Compound; Case; Method; Remark; Result
clean RuAl(110) surface; "Si atom (in SiH2; bonded to 2 H, and to 2 Ru of the surface) of reacted SiH4 (split into SiH2 (on Ru) and 2 × H (on Ru)), θ = 1.00 nm⁻²"; r2SCAN ΔSCF on r2SCAN+rVV10 geometries; "not checked against measurements; other products may be lower"; "shift in Si 2p3/2 core ionisation energy (binding energy plus adsorbate-free surface work function) relative to silicon attached to 4 H in SiH4 gas -3.63 eV; silicon 2p3/2 chemical shift (initial-state part, relative to silicon bonded to 4 H in SiH4 vapour, after adding the work function of the surface without adsorbates) 0.15 eV; core-hole screening part of ΔEB(Si 2p3/2) relative to Si coordinated by 4 H in SiH4(g), with the adsorbate-free work function Φ added -3.78 eV"
pristine β-Si3N4(0001); "Si atom (in C4H11NSi; bonded to 2 C and N, and to N of the surface) of reacted SiMe3(NMe2) (split into C4H11NSi (on N and Si), H (on N) and CH3 (on Si)), θ = 0.67 nm⁻²"; PBEsol ΔSCF on r2SCAN+rVV10 geometries; "not checked against measurements; the surface is metastable, as it has a lower form; other products may be lower"; Si 2p3/2 core-level shift relative to Si bonded to N and 3 C in gas-phase SiMe3(NMe2) 1.85 eV
bare monoclinic-phase HfO2 (-111) substrate; "Si atom (in C3H9Si; bonded to 3 C, and to O of the surface) of reacted SiMe3(NHSiMe3) (split into C3H9Si (on O) and C3H10NSi (on Hf)), θ = 0.76 nm⁻²"; HSE06 ΔSCF on r2SCAN+rVV10 geometries; "not checked against measurements; other products may be lower"; core-level Si 2p3/2 binding-energy shift (relative to Si bonded to N and 3 C in gaseous SiMe3(NHSiMe3)) 0.28 eV
bare NiSi(010), in the setting Pnma, whose b is the shortest axis; "Si atom (in Cl3Si; bonded to 3 Cl, and to Si of the surface) of reacted SiCl4 (split into Cl3Si (on Ni and Si) and Cl (on Si)), coverage 0.89 per nm²"; PBEsol ΔSCF on r2SCAN+rVV10 geometries; "not checked against measurements; the thin slab distorts; the surface is metastable, as it has a lower form; other products may be lower"; shift in Si 2p3/2 core ionisation energy (binding energy plus adsorbate-free surface work function) relative to silicon attached to 4 Cl in SiCl4 gas -3.40 eV
amorphous SiO2 with a surface OH density of 4.1 nm⁻²; "Si atom (in C2H6Si; bonded to 2 C, and to 2 O of the surface) of the adsorbed product of the step O-H* + O-SiMe2(NMe2)* → (O)2SiMe2* + HNMe2 (earlier: SiMe2(NMe2)2 binds at O-H and loses NMe2 as HNMe2), θ = 0.69 nm⁻²"; PBEsol ΔSCF on r2SCAN+rVV10 geometries; "not checked against measurements; one small patch, and a learned potential made the glass; the surface is metastable, as it has a lower form; the product may have lower forms"; Si 2p3/2 CLS w.r.t. Si coordinated to 2 N and 2 C in the free Me2Si(NMe2)2 molecule 1.64 eV
adsorbate-free Co (0001) facet; "Si atom (in Cl2Si; bonded to 2 Cl, and to 3 Co of the surface) of reacted Si2Cl6 (split into Cl3Si2 (on Co) and 3 × Cl (on Co)), θ = 1.19 nm⁻²"; r2SCAN ΔSCF on r2SCAN+rVV10 geometries; "not checked against measurements; other products may be lower"; "vacuum-referenced Si 2p3/2 binding-energy shift (work function of the adsorbate-free surface added) vs. gas-phase Si2Cl6 (Si bonded to 3 Cl and Si) -3.55 eV; Si 2p3/2 BE shift due to initial-state effects (reference: Si attached to 3 Cl and one other Si in an isolated Si2Cl6 molecule, after addition of the work function of the surface without adsorbate) -0.64 eV; final-state contribution ΔE_final to the Si 2p3/2 BE shift from Si bonded to 3 Cl and Si in gaseous Si2Cl6 (vacuum-referenced by adding the adsorbate-free surface's work function) -2.91 eV"
adsorbate-free Mo (110) facet; Si atom (bonded to 4 F) of intact adsorbed SiF4, θ = 0.89 nm⁻²; PBEsol ΔSCF on r2SCAN+rVV10 geometries; "not checked against measurements; at best metastable, as a reacted form is lower"; shift in Si 2p3/2 core ionisation energy (binding energy plus adsorbate-free surface work function) relative to silicon attached to 4 F in SiF4 gas -4.58 eV
H-terminated Si0.5Ge0.5(100)-(2×1) (one H per dimer atom); "Si atom (in C3H9Si; bonded to 3 C, and to Si of the surface) of the adsorbed product of the step Si-H* + SiMe3(NMe2) → Si-SiMe3* + HNMe2, θ = 0.82 nm⁻²"; PBEsol ΔSCF on r2SCAN+rVV10 geometries; "not checked against measurements; one random arrangement of the alloy; the product may have lower forms"; Si 2p3/2 core-level shift relative to Si bonded to N and 3 C in gas-phase SiMe3(NMe2) -1.36 eV
clean NiAl(110) surface; Si atom (bonded to H and 3 N) of intact adsorbed SiH(NMe2)3, θ = 1.08 nm⁻²; RPBE ΔSCF on r2SCAN+rVV10 geometries; "not checked against measurements; at best metastable, as a reacted form is lower; the hole is probably overscreened in this small cell"; core-level Si 2p3/2 binding-energy shift (relative to Si bonded to H and 3 N in gaseous SiH(NMe2)3, after adding the adsorbate-free surface's work function) 0.70 eV
(111)-oriented CoSi2 with a bare surface ending in the atomic planes Si, Co, Si; "Si atom (in C2H6ClSi; bonded to 2 C and Cl, and to Co of the surface) of reacted SiMe2Cl2 (split into C2H6ClSi (on Co) and Cl (on Co and Si)), θ = 0.91 nm⁻²"; RPBE ΔSCF on r2SCAN+rVV10 geometries; "not checked against measurements; other products may be lower"; core-level Si 2p3/2 binding-energy shift (relative to Si bonded to 2 C and 2 Cl in gaseous SiMe2Cl2, after adding the adsorbate-free surface's work function) -2.86 eV
bare amorphous InGaZnO4; "Si atom (in a molecule with no bond to the surface; bonded to 3 H and Si; one of 2 alike) of intact adsorbed Si2H6, coverage 0.86 per nm²"; PBEsol ΔSCF on r2SCAN+rVV10 geometries; "not checked against measurements; one small patch, and a learned potential made the glass; at best metastable, as a reacted form is lower"; Si 2p3/2 BE shift (reference: Si attached to Si and 3 H in Si2H6 vapor) -0.77 eV
clean α-Al2O3(0001); "Si atom (bonded to 3 H and N; one of 2 alike) of intact adsorbed trisilylamine, θ = 0.73 nm⁻²"; PBEsol ΔSCF on r2SCAN+rVV10 geometries; "not checked against measurements; at best metastable, as a reacted form is lower"; Si 2p3/2 core-level shift (CLS) referenced to Si coordinated by 3 H and N in gas-phase SiH3(NSi2H6) -0.86 eV